Simulation summary

- ordered Hf0.5Zr0.5O2 (space group Pc), titanium substitutional on hafnium adjacent to an aluminum substitutional on zirconium, defect with net charge -1 in the polar orthorhombic polymorph, (001) planes occupied alternately by hafnium and zirconium: r2SCAN Bader atomic charge at a single Zr site (distance to defect centre: 2.9 Å) 2.67 e, Bader atomic charge at a single Hf site (distance to defect centre: 3.0 Å) 2.66 e, Bader atomic charge at a single O site (distance to defect centre: 3.0 Å) -1.30 e, Bader atomic charge at a single O site (distance to defect centre: 3.2 Å) -1.30 e, Bader atomic charge at a single O site (distance to defect centre: 3.4 Å) -1.39 e, Bader atomic charge at a single O site (distance to defect centre: 3.7 Å) -1.41 e
- second transition state of water attack on the SiO2 model cluster SiF3-OSiH3 in aqueous solution (Si–O cleavage pathway), 1 further explicit water, in pure water, associative path; at this point: 2 H transfers: ωB97M-V/SMD//B3LYP-D4 WBI of the Si–O bond to the leaving group 0.57, intrinsic atomic orbital (IAO) charge on the Si center 2.02 e, net atomic charge of the leaving O from IAO population analysis -1.03 e
- amorphous indium zinc oxide with an atomic In:Zn ratio of 1:5, Zn atom (bonded to 4 O; 3.19 Å from the defect) at an O vacancy holding one H (charge -1; as H on metal; the missing O was bonded to 2 In and 2 Zn; nearest metals Zn at 1.8 Å, In at 2.3 Å, In at 2.4 Å, Zn at 2.7 Å and Zn at 3.6 Å): r2SCAN (remark: such values missed their lab check; a learned potential made the glass; it may ionize in a larger cell; metals trap two of the electrons, and in HSE06 such forms are almost never as stable as charge +1) ⁶⁷Zn quadrupolar coupling constant C_Q -18.1 MHz, EFG asymmetry parameter η 0.46
- Si3N4(0001) (β phase, OH: 6.0 nm⁻², NH: 6.0 nm⁻²), Zr atom (in C8H25N4Zr; bonded to 4 N, and to O of the surface) of reacted Zr(NMe2)4 (turned into C8H25N4Zr (with H from the slab, on O)), surface concentration Γ = 0.67 nm⁻²: r²SCAN on r²SCAN+rVV10 geometries (remark: the surface is metastable, as it has a lower form; other products may be lower) Bader atomic charge q(Zr) in the electronic ground state 2.41 e, final-state partial charge on Zr from Bader analysis, including the charge of the core hole 2.32 e, ΔN_Bader of the adsorbate (core-hole state minus ground state, overestimates charge transfer) 0.16
- amorphous Ga-Zn oxide (Ga:Zn = 1:5), Zn atom (bonded to 4 O; 3.03 Å from the defect) at interstitial H (charge -1; as H on metal; nearest metals Zn at 1.5 Å, Zn at 2.0 Å, Zn at 2.7 Å, Zn at 2.8 Å and Zn at 3.0 Å): HSE06 on r²SCAN geometries (remark: such values missed their lab check; a learned potential made the glass; usually not the lowest form at this charge) ⁶⁷Zn quadrupolar coupling constant C_Q 27.3 MHz
- chd* → cyclo[CH2CHCHCHCHCH]* + H* on Ir(111) with 2.9 PF3 nm⁻² preadsorbed, 1.03 nm² cell, chd: 1,3-cyclohexadiene: harmonic transition-state theory on rev-vdW-DF2 (remark: this method missed its lab check on clean surfaces' barriers; any barrier to entering the layer is left out; may be too fast, as any rise to the separated fragments isn't counted) decadic logarithm of the reactive sticking coefficient at 300 °C in the absence of blocking by the layer 0.0
- reaction HF* + O* → OH* + F* on Al/Cu-terminated η2-CuAl(001) (axes b < c < a): r²SCAN+rVV10//rev-vdW-DF2 (remark: not checked against measurements) surface reaction energy ΔE, each adsorbate in its own cell -1.76 eV
- bixbyite yttria, zirconium substitutional on yttrium adjacent to an aluminum substitutional on yttrium, charge 0, spin 1/2, on the Y site with 6 O at a mean 2.28 Å and the Y site with 6 O at a mean 2.28 Å, about C1 symmetry, nucleus: O with 4 Y at 2.23 to 2.29 Å, 2.27 Å from the atom with the most spin: r²SCAN on HSE06 geometries electric quadrupole interaction constant eQV_zz/h of O-17 -0.85 MHz, spin density integrated over the atom's Voronoi cell 0.064 electrons